Calculated properties

With r²SCAN, we obtain for the nearest metal to an H on metal at an O vacancy holding two H (charge +2) in amorphous In-Zn oxide (In:Zn = 2:1) (remark: such values missed their lab check, which had only other elements; a learned potential made the glass; some sites include a lasting rearrangement of the glass) a mean absolute nuclear quadrupole coupling constant C_Q of indium-115 across 6 sites where that atom is indium of 235 MHz, a lowest absolute value of C_Q(¹¹⁵In) across 6 sites occupied by indium of 181 MHz, a maximum magnitude of the ¹¹⁵In quadrupolar coupling constant C_Q over 6 In sites of 358 MHz and a 1σ scatter of absolute ¹¹⁵In C_Q values over 6 sites occupied by In of 64 MHz.

With r²SCAN, we obtain for an O atom (bonded to 3 Zn; 3.96 Å from the defect) at interstitial H (charge -1; as a hydroxyl; nearest metals Ga at 2.4 Å, Zn at 2.5 Å, Zn at 2.5 Å, Zn at 2.7 Å and Zn at 2.7 Å) in amorphous Ga-Zn oxide (Ga:Zn = 1:2) (remark: not checked against measurements; a learned potential made the glass; metals trap two of the electrons, and in HSE06 such forms are almost never as stable as charge +1; includes a lasting rearrangement of the glass; without the cell's charged background, about 0.2 eV higher per unit of positive charge; with the core hole its sign may differ) an initial-state ΔBE(O 1s) vs. the O mean in the defect-free film of -0.68 eV and an initial-state O 1s core-level binding energy shift relative to the same atom in the defect-free structure of 0.00 eV.

Calculations on an ordered monolayer of the sulfonic acid C6H6O3S (R-SO3H → RSO3* + ½ H2, R = phenyl) on pristine Ta(110) with rev-vdW-DF2 (remark: this kind of calculation missed its lab check; at one density or more, a packing with broken molecules is lower, so the layer may not last; at one density or more, a ring has leant over, and binds through its carbons) yield a surface density that minimises the energy per adsorbed molecule (3.72, 4.35 and 5.21 compared) of 3.72 molecules/nm².

With r2SCAN+rVV10, we obtain for a shorted capacitor of polar (Pca21) ZrO2 (001) between W(110) electrodes (8 cation planes thick, bcc W strained to fit the film, abrupt single-domain model, polarization counted from cubic fluorite, with 1/2 O removed for each outermost cation at its top interface, polarized toward the top interface) (remark: not checked against measurements; includes any change in the interface's reconstruction) an uncorrected energy cost of removing oxygen from the stoichiometric interface, with O₂ at 0 K as reference of 4.72 eV per O removed.

Calculations on the bound He–vacancy pair, with the vacancy on the C site, in hexagonal titanium aluminum carbide Ti₂AlC [P6₃/mmc] (He next to 3 Ti) with r²SCAN (remark: not checked against measurements) yield a binding energy of interstitial helium to the vacancy excluding ZPE (positive for attraction) of 0.17 eV and a vacancy trapping energy of interstitial helium with zero-point correction (positive when trapping is favorable) of 0.15 eV.

Calculations on the reaction Ru(CH2CHCHCH2)(PhEt)* → Ru(PhEt)* + CH2CHCHCH2* on Ru(10-15) precovered with 11.8 H per nm² (1.69 nm² cell, PhEt: ethylbenzene) with RPBE//rev-vdW-DF2 (remark: an adsorbate's ring lies on the surface, and has nearly left its metal) yield a transition-state energy relative to the adsorbed reactant of 0.33 eV.

With ωB97M-V//ωB97X-D3(BJ), we obtain for the product adduct in the gas-phase ligand-exchange reaction of Sn(CH₃)₂Cl₂ with Al(CH₃)₃ to give Sn(CH₃)₃Cl and Al(CH₃)₂Cl (singlet) (remark: not checked against measurements) a H(298 K) − ΣH(free reactants, 298 K) of -130.3 kJ/mol.

With HSE, we obtain for an As vacancy near the interface of pseudomorphic Al0.25Ga0.75As on GaAs(001) (7.8 Å into the Al0.25Ga0.75As from interface 2, at a site bonded to 1 Al + 3 Ga) (remark: one site in one model) a net spin moment of the cell at charge 0 of 1 Bohr magnetons, a shortest Al–Ga separation across the vacancy, charge state 0 of 3.01 Å and a largest Hirshfeld atomic magnetic moment, on Ga, in charge state 0 of 0.23 Bohr magnetons.

Calculations on the Cl–vacancy complex (Cl_S–V_Mo) in 2H-molybdenum disulfide [P6₃/mmc] (2H polytype, at the measured lattice, charge -3, atom: S with 2 Mo at 2.35 to 2.36 Å, 2.5 Å from the defect) with HSE06 ΔSCF on r2SCAN geometries (remark: such values missed their lab check, which had only other elements) yield an EB(S 2p) − EB(S 2p, perfect crystal) of -2.52 eV.

Calculations on a surface Hf atom (bonded to 6 O, and to Cl of the adsorbate; 3.1 Å below the adsorbate-free surface's top heavy atom) beside intact adsorbed InCl3 on HfO₂ (amorphous, 6.7 surface OH per nm²) (coverage 0.84 per nm²) with r2SCAN on r2SCAN+rVV10 geometries (remark: one small patch, and a learned potential made the glass) yield an atoms-in-molecules (AIM) charge on Hf in the ground state of 2.66 e and a Hf Bader charge (core-hole state, incl. hole charge) of 2.79 e.

With G0W0@ωB97X-D3(BJ)//ωB97X-D3(BJ), we obtain for gaseous BMe2(NMe3) (name: dimethyl(trimethylamine)boron) (remark: not checked against measurements) a vertical ionization energy from occupied level 1 (counted from the HOMO, degenerate levels as one) of 5.2 eV, a vertical ionization energy from occupied level 2 (counted from the HOMO, degenerate levels as one) of 10.2 eV, a vertical ionization energy from occupied level 3 (counted from the HOMO, degenerate levels as one) of 11.0 eV, a vertical ionization energy from occupied level 4 (counted from the HOMO, degenerate levels as one) of 12.4 eV, a vertical ionization energy from occupied level 5 (counted from the HOMO, degenerate levels as one) of 12.7 eV and a vertical ionization energy from occupied level 6 (counted from the HOMO, degenerate levels as one) of 13.1 eV.

Calculations on a single Zn adatom on Ge(100)-(2×1), with one H on each dimer atom with transition-state theory on PBEsol with r2SCAN+rVV10's prefactor (remark: the same calculation in r2SCAN+rVV10 missed its lab check on barriers) yield a hopping rate per path in the easiest direction at 25 °C of 2.6e+08 s⁻¹, a hopping rate per path in the easiest direction at 100 °C of 1.6e+09 s⁻¹, a hopping rate per path in the easiest direction at 250 °C of 1.3e+10 s⁻¹ and a hopping rate per path in the easiest direction at 400 °C of 4.3e+10 s⁻¹.